Sb(N3)3 (space group P-1, No. 2) / r2SCAN+rVV10 / volumetric mass density: 2.92 g/cm^3 / energy relative to competing phases: 606 meV per atom / cohesive energy per atom: 4.02 eV per atom